Simulation summary

vdW-DF3-opt1 gives La3FeBi (R3m) (biaxial ε∥ = -2%, (0001) plane) a volume of 27.8 Å³ per atom. r2SCAN meta-GGA predicts that Sn6GeSi3 (R3m) has an elastic constant C44 of 30.08 GPa, a Poisson's ratio (Hill average) of 0.254, a Vickers hardness (empirical estimate) of 4.837 GPa, a longitudinal speed of sound in a polycrystal of 4.425 km/s, a transverse speed of sound in a polycrystal of 2.542 km/s and an elastic Debye temperature of 273.2 K. MACE-MPA-0 (machine-learned potential) gives TaVCrRu (P4mm) an energy of formation of -0.26 eV per atom. PET-MAD-S 1.6 (machine-learned potential) gives BaPdIn (P-6m2) a shear modulus (Hill average) of 9.68 GPa, a Young's modulus (Hill average) of 27.15 GPa, an elastic constant C11 of 73.98 GPa, an elastic constant C12 of 66.97 GPa, an elastic constant C13 of 30.38 GPa and an elastic constant C33 of 48.07 GPa. GGA-PBEsol gives Au3Si (Pmm2) a density of 15.19 g/cm³, a mean distance to the nearest neighbour of 2.675 Å, a lattice constant a of 3.146 Å, a lattice constant b of 4.065 Å, a lattice constant c of 5.289 Å and a mean distance from the Au site to its 12 nearest neighbours of 2.916 Å. MACE-MPA-0 (machine-learned potential) predicts that CaMg3Ge8 (R-3m) has a shear modulus (Hill average) of 21.47 GPa, a Young's modulus (Hill average) of 56.66 GPa, an elastic constant C11 of 80.96 GPa, an elastic constant C12 of 30.84 GPa, an elastic constant C13 of 39.97 GPa and an elastic constant C33 of 89.34 GPa. GGA-PBEsol predicts that NbTi2MoB4 (Amm2) has a volume of 10.4 Å³ per atom. r2SCAN+SOC predicts that Y6ZnAg (I4/mmm) has a density of states within about 0.4 eV of the Fermi level of 1.288 states/eV per atom and an energy of mixing from Y3Zn and Y3Ag in the P4/mmm structure of 3.488 meV/atom.